GdMg2Ag4 (space group I4/mmm) by r2SCAN meta-GGA => formation energy -0.23 eV per atom
NiMgSi (space group Cmcm, orthorhombic), spin polarisation off by r2SCAN meta-GGA => formation energy -0.42 eV per atom
BaCsF3 (space group R3c, rhombohedral) by r2SCAN meta-GGA => formation energy -3.59 eV per atom
boron fluoride oxide (BOF) (space group Amm2, orthorhombic) by r2SCAN+rVV10 => formation energy -2.73 eV per atom; vs expt.: B3O3F3 (phase not stated): formation enthalpy = -2454 kJ/mol (298.15 K, solution calorimetry)
LuLaAg2S4 (space group Pc, monoclinic) by r2SCAN meta-GGA => formation energy -1.55 eV per atom
ZrSe4 (space group Cmmm, orthorhombic) by HSE06+D3 => formation energy -0.54 eV per atom
PbFCl-type CaBrF (space group P4/nmm) by DFT (PBE) => formation energy -2.99 eV per atom
ordered Fe2Ge0.25Si0.75O4 (space group P-4m2, tetragonal) by r2SCAN+U => formation energy -2.07 eV per atom
AsH4Cl2P (space group P1, triclinic) by r2SCAN meta-GGA => formation energy -0.24 eV per atom
Cr3Mn3O8 (space group C2/m, monoclinic) by r2SCAN+U => formation energy -2.26 eV per atom
In4Ba5Te4S7 (space group Imm2, orthorhombic) by DFT (PBE) => formation energy -1.32 eV per atom
Mn2Na7Cl8F3 (space group Pmm2, orthorhombic) by r2SCAN+U => formation energy -2.21 eV per atom
ordered TaW0.5Mo1.5P (space group Fmm2, orthorhombic) by r2SCAN meta-GGA => formation energy -0.47 eV per atom
γ′-PtFe3N by r2SCAN meta-GGA => formation energy -0.22 eV per atom
Cs2TeF6 (space group Fm-3m, cubic) by r2SCAN meta-GGA => formation energy -2.59 eV per atom
lanthanum silver oxysulfide (LaAgOS) (space group P4/nmm, tetragonal) by r2SCAN meta-GGA => formation energy -2.23 eV per atom
PbSnSe2 (space group Pmc21) by r2SCAN+rVV10 => formation energy -0.56 eV per atom
NaAlH4 (space group P3121) by DFT (PBE) => formation energy -0.11 eV per atom; vs expt.: NaAlH4 (I41/a): formation enthalpy = -27 kcal/mol, or -0.195 eV/atom (298 K)
CuPdCa2As2 (space group P-6m2, hexagonal) by r2SCAN meta-GGA => formation energy -1.00 eV per atom
PdBaNaS7 (space group C2/m, monoclinic), spin polarisation off by r2SCAN+rVV10 => formation energy -0.80 eV per atom
LiSn (space group Pm-3m) by r2SCAN meta-GGA => formation energy -0.30 eV per atom; vs expt.: LiSn (ζ): formation enthalpy = -70.2 kJ/mol
Ni2HfMgP2 (space group P2_1/m, monoclinic) by r2SCAN meta-GGA => formation energy -0.90 eV per atom
antiperovskite Ti3InC (space group Pm-3m) by DFT (PBE) => formation energy -0.56 eV per atom
antiperovskite TlNd3N by DFT (PBE) => formation energy -0.80 eV per atom